crystal & system & method & remark & copper 2p3/2 electron binding energy below the Fermi level after calibration against a single experimental peak [eV] & EB(Cu 2p3/2) − EB(substrate Cu 2p3/2) [eV] \\
\hline
bare Cu(111) & surface Cu atom (bonded to 9 Cu, and to I of the adsorbate; level with the adsorbate-free surface's top heavy atom; one of 6 alike) beside reacted I2 (split into 2 × I (on Cu)), coverage 1.14 per nm² & PBEsol ΔSCF on r2SCAN+rVV10 geometries & its lab check passed, but had no case like this; other products may be lower & 932.70 & -0.11 \\